First-principles data

trigonal Ag2SnF6 (P-31m) was studied in DFT (PBE), where its volume per atom equals 16 Å³ per atom.